With LAK, we obtain for Au8S (F-43m) (at a pressure of 4 GPa) a computed band gap of 0.00 eV.
With GGA-PBE, we obtain for Ca2HfZrO6 (Fm-3m) a computed band gap of 3.53 eV.
With GGA-PBE, we obtain for NaAg4Br5 (C2/m) (+2.4% biaxial strain in the (001) plane, other dimensions held) a computed band gap of 1.12 eV.
With AM05, we obtain for LaMnSi2 (Cmcm) ((100) biaxial strain, ε = -1%) a computed band gap of 0.00 eV.
Calculations on Ba3Si6N2O12 (P-3) (uniaxial [1-100] strain of +2%) with HSE06@PBE yield a computed band gap of 6.31 eV. Measurements on unstrained Ba3Si6N2O12 (P-3) find an optical gap of 5.25 eV (powder, Tauc plot with exponent 1/2, diffuse reflectance).
With r2SCAN meta-GGA, we obtain for YGaN2 (Cm) (on the lattice of InGaN2) a computed band gap of 2.27 eV.
With GW (G₀W₀@PBE), we obtain for ordered Hf0.5Zr0.5SiO4 (Amm2) (at a pressure of 6 GPa) a computed band gap of 4.17 eV.
With GLLB-SC, we obtain for ordered Ba0.5Sr0.5Cd2As2 (P-3m1) (at a pressure of 2 GPa) a computed band gap of 0.84 eV.